* the reaction CH3NC(CH3)NCH* → CH3CNCH* + CH3N* on Co/Si-terminated CoSi2(110): rev-vdW-DF2 C-N bond length in the transition state (breaking bond) 2.01 Å, absolute value of the transition-state imaginary frequency, frozen slab 348 cm-1, total net Bader charge of the adsorbed species in the TS geometry -2.69 e, ΔZPE‡ (forward) -0.10 eV